Calculated properties

## reaction AlH3(N(CH3)3)* → AlH2(N(CH3)3)* + H* on Al/Ir-terminated IrAl(110) precovered with 15.6 Ir per nm², slab cell with a surface area of 1.02 nm²
rev-vdW-DF2 results
remark: this method missed its lab check on clean surfaces' barriers
saddle-point energy with respect to the gaseous reactant: -3.93 eV